formula, symmetry, system, method, remark, result
BaCu2O2, "I41/amd, no. 141", +1% [001] uniaxial strain, PBEsol, -, theoretical lowest direct bandgap 1.357 eV
Pb2MgCdSn2Se6, C2, -1.5% biaxial strain in the (010) plane, HSE06, -, theoretical lowest direct bandgap 0.690 eV; E_strain 3.906 meV per atom; half-trace of the in-plane stress tensor (compression negative) -1.566 GPa
Cs3InBr6, "Fm-3m, no. 225", with the lattice vectors of Cs3BiBr6, LDA, -, theoretical lowest direct bandgap 2.368 eV
Ag2BiAlSe4, C2/m, -, r2SCAN, -, theoretical lowest direct bandgap 1.088 eV
InGa4PSb4, "I-4, no. 82", with the lattice vectors of InAl4PSb4, evGW0@r2SCAN, -, theoretical lowest direct bandgap 0.961 eV
F, Cmce, -, r2SCAN+D3(BJ), doubtful, theoretical lowest direct bandgap 3.568 eV
Na3ClBr2, "P-3m1, no. 164", -, HSE06, -, theoretical lowest direct bandgap 5.404 eV; G_Hill 12.96 GPa; Hill Young's modulus EH 32.43 GPa; elastic stiffness coefficient c11 38.23 GPa; elastic stiffness coefficient c12 12.79 GPa; elastic stiffness coefficient c13 14.32 GPa
LiBaSrO6At, "F-43m, no. 216", -, DD-PBE0, -, theoretical lowest direct bandgap 2.907 eV